Calculations on trigonal MgAlInTiN4 (space group P3m1) with DFT (PBE) yield a hole eff. mass (directional harmonic avg.) of 0.571 mₑ and a mixing energy relative to MgIn2TiN4 and MgAl2TiN4 in the P-6m2 structure of 24.05 meV per atom.
With HSE03, we obtain for a neutral Va_Ge center (site 3 of 7) in trigonal SnGe7 (space group P3m1) (supercell of 32 atoms) a total magnetic moment per cell of 0.013 Bohr magnetons and a max. atomic spin moment m_s of 0.002 Bohr magnetons.